Calculations on the reaction N-H* + Mo(cht)(CO)3 → N-Mo(CO)3(cht·H)* (Mo(cht)(CO)3 = tricarbonyl(cycloheptatriene)molybdenum) on amorphous Si3N4 with surface densities of 4.3 NH2 and 4.3 NH per nm² (10 Pa gas pressure, 1.16 nm² cell) with transition-state theory on HSE06-D3(BJ)//r²SCAN+rVV10 (remark: r2SCAN+rVV10 missed its lab check on sticking probabilities; a higher saddle may lie on the way; a lower path may exist; its edge-sharing tetrahedra may be unusually reactive; one patch of a glass that a learned potential made; the product can fall back, so it assumes a further step that takes 1 s; the slab has a lower form; with estimated vibrations) yield a log10(r_net / s⁻¹) per site at 150 °C, competing reactions neglected of -17.3, a log10(r_net / s⁻¹) per site at 250 °C, competing reactions neglected of -16.8, a log10(r_net / s⁻¹) per site at 350 °C, competing reactions neglected of -16.5 and a log10(r_net / s⁻¹) per site at 450 °C, competing reactions neglected of -16.2.